reaction 3 WOF4(g) + 3/2 CH3CH2I(g) → W(s) + 2 WF6(g) + 3 CO(g) + 3 H2(g) + 3/2 HI(g) by optB88-vdW//rev-vdW-DF2 (remark: this method missed its lab check, putting depositions too far uphill) → ΔE_elec of reaction 7.15 eV, free energy change of the reaction at 200 °C, 1 bar of each gas 3.31 eV, free energy change of the reaction at 300 °C, 1 bar of each gas 2.68 eV, free energy change of the reaction at 400 °C, 1 bar of each gas 2.06 eV